Calculated properties

According to r2SCAN+U, BaFe2Nb2O9 (space group Fmm2) has a field gradient Vzz (Ba) of 1.92 ×10²¹ V/m², a field gradient's asymmetry (Ba) of 0.16, a quadrupole coupling size (Ba) of 11.0 MHz, a highest NQR line (Ba) of 5.51 MHz, a field gradient Vzz (Fe) of -5.24 ×10²¹ V/m² and a field gradient's asymmetry (Fe) of 0.03.
According to r2SCAN+rVV10, CaBiCuSe3 (space group P21/m) has a field gradient Vzz (Ca) of -0.64 ×10²¹ V/m², a field gradient's asymmetry (Ca) of 0.95, a quadrupole coupling size (Ca) of 0.629 MHz, a highest NQR line (Ca) of 0.122 MHz, a field gradient Vzz (Bi) of -13.2 ×10²¹ V/m² and a field gradient's asymmetry (Bi) of 0.40.
At the r2SCAN level, MAX-phase Ti2GaN shows a field gradient Vzz (Ti) of 0.86 ×10²¹ V/m², a field gradient's asymmetry (Ti) of 0.00, a quadrupole coupling size (Ti) of 5.15 MHz, a highest NQR line (Ti) of 1.10 MHz, a field gradient Vzz (Ga) of -14.7 ×10²¹ V/m² and a field gradient's asymmetry (Ga) of 0.00.
According to r2SCAN+rVV10, K2YPaS4 (space group P2/m) has a field gradient Vzz (Y) of 1.40 ×10²¹ V/m² and a field gradient's asymmetry (Y) of 0.00.